Formula	Space group	System	Theory	Remark	Formation energy from the elements [eV atom⁻¹]
Tl2HgGeTe4	I-42m	-	PET-OMAD-S (machine-learned potential)	-	-0.2
YRu4As6P6	R-3	-	LDA	doubtful: it includes the strain energy of another functional's geometry	-0.6
Mg6In2N	Fm-3m	-	PET-MAD-S 1.6 (machine-learned potential)	-	-0.3
Rh2NiGa3	P4/mmm	-	HSE06	doubtful: it includes the strain energy of another functional's geometry	-0.7
Ni2Pd2Au3In2	Cm	-	MACE-MPA-0 (machine-learned potential)	-	-0.2
Sc8Sn2SeS5	Immm	-	PET-MAD-S 1.6 (machine-learned potential)	-	-1.7
Pt2FeNi2Si2	C2/m	-	PBEsol	-	-0.5
Mn2Fe2Co3	Imm2	-	MACE-MPA-0 (machine-learned potential)	-	0.1
Lu4SiCCl4	P2/m	-	rev-vdW-DF2	-	-1.6
ordered Rb0.5Li0.5Br	Immm	-	PBEsol+D3	doubtful: it includes the strain energy of another functional's geometry	-1.9
Cd5HgTe6	C2	-	PBEsol	-	-0.3
ordered Zr0.6Ti0.4S2	C2/m	isolated sheet, 1 layer	rVV10	-	-1.5